An In atom (bonded to 6 O; 2.92 Å from the defect) at interstitial H (charge -1; as H on metal; nearest metals In at 1.8 Å, Ga at 2.1 Å, In at 2.7 Å, In at 2.9 Å and In at 3.3 Å) in a-In-Ga-O (cation ratio In:Ga = 3:1) was studied in LAK on r2SCAN geometries (remark: such values missed their lab check, which had only other elements; a learned potential made the glass; usually not the lowest form at this charge; the sign means little, as η is near 1), where its quadrupole coupling C_Q of ¹¹⁵In equals -166 MHz.
Within r²SCAN, an In atom (bonded to 5 O; 2.97 Å from the defect) at interstitial H (charge -1; as H on metal; nearest metals In at 1.8 Å, In at 2.2 Å, In at 2.8 Å, In at 3.0 Å and In at 3.3 Å) in a-In-Zn-O (cation ratio In:Zn = 5:1) (remark: such values missed their lab check, which had only other elements; a learned potential made the glass; the structure isn't a minimum in HSE06; usually not the lowest form at this charge) is found to have a quadrupole coupling C_Q of ¹¹⁵In of 156 MHz and a field-gradient asymmetry η of 0.81.